Computed values

crystal & symmetry & system & theory & remark & Si-29 contact hyperfine constant [MHz] & ²⁹Si dipolar hyperfine coupling T (A∥ = a$_{iso}$ + 2T) [MHz] \\
\hline
zinc-blende SiGe & F$\bar{4}$3m, No. 216 & cobalt substitutional on silicon, an ordered alloy, charge -1, spin 1, about Cs symmetry, nucleus: Si with 4 Ge at 2.39 to 2.41 Å, 3.96 Å from the atom with the most spin & r2SCAN on HSE06 geometries & the isotropic part lacks core polarization & -9.47 & -1.22 \\
4H-SiC & - & palladium substitutional on silicon, 4H polytype, charge -2, spin 1, on the hexagonal site of Si, about C3v symmetry, nucleus: Si with 4 C at 1.81 to 1.91 Å, 3.1 Å from the atom with the most spin, mean of 3 alike & DD-PBE0 on HSE06 geometries & the ground state is unsure; the isotropic part lacks core polarization & 5.59 & -0.37 \\